YCuMo2O8 in P-1 / r²SCAN / bulk modulus K 90 GPa